With r2SCAN+rVV10, we obtain for ScIr₂Ga₇ [I4/mmm] a bulk modulus of 116 GPa.
Calculations on ordered Ga₀.₈Al₀.₂Sb [R3m] with r2SCAN+rVV10 yield a bulk modulus of 56 GPa.
With r²SCAN, we obtain for Ca₄Ir₃O₁₀ [P2₁/c] a bulk modulus of 109 GPa.
Calculations on Mn₅GeSi₂ [Amm2] with r²SCAN yield a bulk modulus of 141 GPa.
Calculations on Zr4PtCu [I422] with GGA-PBEsol yield a bulk modulus of 137 GPa.
Calculations on InTa₂Se₄ [Imm2] with r2SCAN+rVV10 yield a bulk modulus of 49 GPa.
Calculations on ordered Mg₀.₂₅Cd₀.₇₅S [P4̄3m] with r2SCAN+rVV10 yield a bulk modulus of 62 GPa.
With r²SCAN, we obtain for orthorhombic MnCoSi [Pnma] a bulk modulus of 168 GPa.
Calculations on RbSbF₆ [R3̄] with r2SCAN+rVV10 yield a bulk modulus of 23 GPa.
With r2SCAN+rVV10, we obtain for scheelite-type KTcO4 [I41/a] a bulk modulus of 30 GPa.
With GGA-PBEsol, we obtain for Pt₅Ge₂ [C2/c] a bulk modulus of 192 GPa.
With r²SCAN, we obtain for Ba₂Zn₃F₁₀ [C2/m] a bulk modulus of 77 GPa.